Calculated properties

1. Cs2I3BrF2 (space group I4mm): PBEsol+D3(BJ) (remark: doubtful: it includes the strain energy of another functional's geometry) formation enthalpy -1.6 eV/atom
2. Sn2RuY (space group Cmcm): MS0 (remark: doubtful: it includes the strain energy of another functional's geometry) formation enthalpy -0.6 eV/atom
3. Ni3CoRh8Mo4 (space group Cm): MACE-MPA-0 (machine-learned potential) formation enthalpy -0.2 eV/atom
4. Hf3Zr3B3N2 (space group Cm): revTPSS (remark: doubtful: it includes the strain energy of another functional's geometry) formation enthalpy -1.0 eV/atom
5. TlSbTeO6 (space group P312): HSE06 formation enthalpy -1.1 eV/atom
6. MoGeO2 (space group R-3m): r2SCAN formation enthalpy -1.3 eV/atom
7. In2Pd4Ca (space group I4/mcm): HSE06 (remark: doubtful: it includes the strain energy of another functional's geometry) formation enthalpy -0.8 eV/atom
8. Sn2PdAg3Zr2 (space group Pn-3m): r2SCAN formation enthalpy -0.2 eV/atom
9. titanium orthosilicate (space group P-421m): r2SCAN+D3(BJ)-ATM formation enthalpy -3.1 eV/atom
10. BiCuCa (space group P4/nmm): TM (remark: doubtful: it includes the strain energy of another functional's geometry) formation enthalpy -0.5 eV/atom
11. BiCaO2Cl (space group P21/m): HSE06 formation enthalpy -2.1 eV/atom
12. PtCo8Rh2 (space group C2/m): r2SCAN formation enthalpy 0.0 eV/atom
13. HfCu2SSe2 (space group C2/m): PET-MAD-S 1.6+D3(BJ) (machine-learned potential) formation enthalpy -0.9 eV/atom
14. InNbO3 (space group R-3), sheet, 1 layer: r2SCAN+rVV10 formation enthalpy -2.3 eV/atom
15. Pt3V2S3Se7 (space group Cm), freestanding sheet, 1L nanosheet: SevenNet-0 (machine-learned potential) (remark: doubtful: it includes the strain energy of another functional's geometry) formation enthalpy -0.5 eV/atom
16. SnInZn (space group F-43m): MACE-MPA-0 (machine-learned potential) formation enthalpy 0.0 eV/atom